DFT results

1. ordered Ba0.25Sr0.75PtTe (C2/m, #12): hybrid DFT (HSE06) alloy formation enthalpy from the P63/mmc parent compounds BaPtTe and SrPtTe 4.264 meV per atom